Within PET-OMAD-S (machine-learned potential), the cubic palladium diselenide(001) surface (6.2 Å thick) is found to have a surface energy of 0.3 J/m^2.
The Bi_Sn defect (4-fold site) in spinel tin nitride (#227) (1 of 12 replaced) was studied in revPBE (remark: doubtful), where its net spin magnetisation per cell equals 0.161 μB and its largest local magnetic moment (spin contribution) equals 0.016 μB.
the zinc oxide(110) surface (#216) (6.4 Å thick) was studied in PBEsol+D3, where its theoretical E_g^dir equals 1.595 eV. As measured, bulk ZnO (zinc blende, F-43m) has a band gap of 3.27 eV.
Within r2SCAN, the monoclinic cobalt monogermanide(100) surface (16.9 Å thick) (remark: doubtful: it includes the strain energy of another functional's geometry) is found to have a surface energy of 1.9 J/m^2.
Ge7Sn3 (Imm2) was studied in GFN1-xTB (tight binding), where its Hill shear modulus equals 29.44 GPa, its Young's modulus (Voigt–Reuss–Hill average) equals 76.88 GPa, its maximum zone-centre vibrational frequency of the computational cell equals 256.7 cm-1, its Hill-averaged Poisson ratio equals 0.306, its theoretical Vickers hardness (H_v, empirical model) equals 4.445 GPa and its v_L (polycrystal) equals 4.396 km s⁻¹.
A free-standing 2D crystal of indium(I) iodide (#63) (1-layer-thick film) was studied in LDA, where its ionization potential (IP) equals 5.1 eV.
The Hf_Ti defect in ZrTiN2 (#166) (12.5% Hf-doped) was studied in PBE, where its near-Fermi-level density of states (DOS, window half-width ≈ 0.4 eV) equals 0.378 states/eV per atom.
The (100) surface of anhydrite (CaSO4) (Cmcm) (3.5 Å film) was studied in LDA (remark: doubtful: it includes the strain energy of another functional's geometry), where its surface energy equals 0.5 J/m^2.